Calculated properties

Task: estimate the HSE06 hybrid DFT result for Pt3Mn4 in No. 146 (at 15 gigapascals) (remark: not the ground state).
Answer: theoretical E_gap 0.0 eV